The band of the torsion of OH bonded to Si (mixed with the skeletal bend at C bonded to three C and Ru; one mode per cell) at the reacting site after the step O-H* + Ru(EtCp)(dmpd) → O-Ru(dmpd)* + EtCpH (dmpd = 2,4-dimethylpentadienyl) on α-cristobalite SiO2(101) surface with 4.9 single silanol groups per nm² (1.6 nm² supercell) was studied in PBEsol (remark: not checked against measurements; the product may have lower forms; less sure, as it couples to atoms that were held), where its integrated IR absorption intensity per cell, polarised along the surface normal equals 9.8 km/mol. Within PBEsol, the band of the bend of CH bonded to two C and Ru (mixed with the C-C stretch of CH bonded to two C and Ru; the highest in wavenumber of 4 such; one mode per cell) at the reacting site after the step N-H* + Ru(EtCp)(dmpd) → N-Ru(EtCp)* + Hdmpd (dmpd = 2,4-dimethylpentadienyl) on β-Si3N4(0001) functionalized with NH2 at 6.0/nm² and NH at 6.0/nm² (1.5 nm² supercell) (remark: not checked against measurements; the product may have lower forms; rough, from few k-points) is found to have an IR band intensity per simulation cell (sum over both field directions parallel to the surface) of 0.3 km/mol.